compound  symmetry  system  method  CBM effective mass [m_e]
HfGeSi4N8  #82  -  r²SCAN  0.49
Al4SbP3  P-43m  -  r²SCAN  0.25
InSiGeNbO8  #119  -  GGA-PBEsol  1.37
β-GaSe  P63/mmc  sheet, 1 layer  LDA  0.14